| crystal | symmetry | method | result |
|---|---|---|---|
| monoclinic SmSrLiS3 | C2/m | r²SCAN | Sr NQCC (absolute value) 23.7 MHz; highest Sr NQR frequency 3.93 MHz |
| tetragonal RbH2PO4 | - | r²SCAN | O NQCC (absolute value) 5.71 MHz; highest O NQR frequency 1.63 MHz |
| Ba2H2BrCl | P4mm | r²SCAN | Br NQCC (absolute value) 10.2 MHz; highest Br NQR frequency 5.08 MHz; zz component of the Cl electric-field-gradient tensor in its principal axis system -0.77 ×10²¹ V/m²; ηQ(Cl) 0.00; Cl NQCC (absolute value) 1.52 MHz; highest Cl NQR frequency 0.760 MHz |
| monoclinic BeNi2Sc2 | C2/c | r²SCAN | Ni NQCC (absolute value) 20.3 MHz; highest Ni NQR frequency 11.2 MHz; zz component of the Be electric-field-gradient tensor in its principal axis system -0.26 ×10²¹ V/m²; ηQ(Be) 0.46; Be NQCC (absolute value) 0.335 MHz; highest Be NQR frequency 0.173 MHz |
| α-PbO2-type CaCl2 | - | r²SCAN+rVV10 | Cl NQCC (absolute value) 8.52 MHz; highest Cl NQR frequency 4.44 MHz |
| orthorhombic RuCsTeO6 | Imma | r²SCAN | Ru NQCC (absolute value) 90.4 MHz; highest Ru NQR frequency 26.9 MHz; zz component of the Te electric-field-gradient tensor in its principal axis system 11.0 ×10²¹ V/m²; ηQ(Te) 0.56 |
| tetragonal ordered Ba0.5Ca0.5Nb2O6 | P4/mmm | r²SCAN | Ca NQCC (absolute value) 0.387 MHz; highest Ca NQR frequency 0.083 MHz; zz component of the Nb electric-field-gradient tensor in its principal axis system 1.22 ×10²¹ V/m²; ηQ(Nb) 0.52; Nb NQCC (absolute value) 9.47 MHz; highest Nb NQR frequency 1.54 MHz |
| orthorhombic Ga4PdNiMg2 | Amm2 | r²SCAN | Pd NQCC (absolute value) 51.0 MHz; highest Pd NQR frequency 15.2 MHz |
| Ni3Zn3Ge | R-3m | r²SCAN | Zn NQCC (absolute value) 19.7 MHz; highest Zn NQR frequency 5.70 MHz; zz component of the Ge electric-field-gradient tensor in its principal axis system 7.86 ×10²¹ V/m²; ηQ(Ge) 0.00; Ge NQCC (absolute value) 37.3 MHz; highest Ge NQR frequency 6.21 MHz |
| monoclinic Sc2CsBr6 | C2/m | r²SCAN+rVV10 | Sc NQCC (absolute value) 11.4 MHz; highest Sc NQR frequency 2.42 MHz |
| K2NiF4 | I4/mmm | r²SCAN+U | Ni NQCC (absolute value) 8.17 MHz; highest Ni NQR frequency 4.09 MHz |
| monoclinic AuPd6La2B | C2/m | r²SCAN | B NQCC (absolute value) 0.256 MHz; highest B NQR frequency 0.130 MHz |
| trigonal ZrInRbF6 | P-31c | r²SCAN | In NQCC (absolute value) 66.6 MHz; highest In NQR frequency 11.1 MHz; zz component of the Zr electric-field-gradient tensor in its principal axis system 2.96 ×10²¹ V/m²; ηQ(Zr) 0.00; Zr NQCC (absolute value) 12.6 MHz; highest Zr NQR frequency 3.78 MHz |
| tetragonal SnPdNiLaSb | P4/nmm | r²SCAN | Sb NQCC (absolute value) 32.3 MHz; highest Sb NQR frequency 9.70 MHz |
| Ni2IrPd | Pmmm | r²SCAN | Pd NQCC (absolute value) 23.3 MHz; highest Pd NQR frequency 6.90 MHz |
| LiTa2Ru3 | P4/mmm | r²SCAN | Ta NQCC (absolute value) 541 MHz; highest Ta NQR frequency 116 MHz |
| monoclinic Mg3Mo2O10H2 | P2_1/c | r²SCAN | H NQCC (absolute value) 0.289 MHz; highest H NQR frequency 0.217 MHz |
| tetragonal Ru2MgSrGe2 | P4mm | r²SCAN | Mg NQCC (absolute value) 1.16 MHz; highest Mg NQR frequency 0.349 MHz; zz component of the Ru electric-field-gradient tensor in its principal axis system 6.35 ×10²¹ V/m²; ηQ(Ru) 0.36; Ru NQCC (absolute value) 70.6 MHz; highest Ru NQR frequency 20.7 MHz |
| KNa2LiH4 | Cmcm | r²SCAN | Na NQCC (absolute value) 0.122 MHz; highest Na NQR frequency 0.063 MHz; zz component of the Li electric-field-gradient tensor in its principal axis system 0.074 ×10²¹ V/m²; ηQ(Li) 0.95; Li NQCC (absolute value) 0.072 MHz; highest Li NQR frequency 0.041 MHz |
| tetragonal GaCuNi2 | P4/mmm | r²SCAN | Cu NQCC (absolute value) 18.1 MHz; highest Cu NQR frequency 9.06 MHz; zz component of the Ga electric-field-gradient tensor in its principal axis system -0.47 ×10²¹ V/m²; ηQ(Ga) 0.00; Ga NQCC (absolute value) 1.93 MHz; highest Ga NQR frequency 0.966 MHz |
| CrCo2Ir | Cmcm | r²SCAN | Co NQCC (absolute value) 13.4 MHz; highest Co NQR frequency 2.82 MHz |
| rhombohedral In2MgSe2S2 | R-3m | r²SCAN+rVV10 | S NQCC (absolute value) 20.0 MHz; highest S NQR frequency 10.0 MHz |
| trigonal V2GaLaO8 | P-3m1 | r²SCAN | Ga NQCC (absolute value) 9.67 MHz; highest Ga NQR frequency 4.84 MHz; zz component of the V electric-field-gradient tensor in its principal axis system 2.35 ×10²¹ V/m²; ηQ(V) 0.00; V NQCC (absolute value) 2.96 MHz; highest V NQR frequency 0.634 MHz |
| tetragonal BaNi2As2 | I4/mmm | r²SCAN | Ni NQCC (absolute value) 3.57 MHz; highest Ni NQR frequency 1.78 MHz; zz component of the As electric-field-gradient tensor in its principal axis system 3.78 ×10²¹ V/m²; ηQ(As) 0.00; As NQCC (absolute value) 28.4 MHz; highest As NQR frequency 14.2 MHz |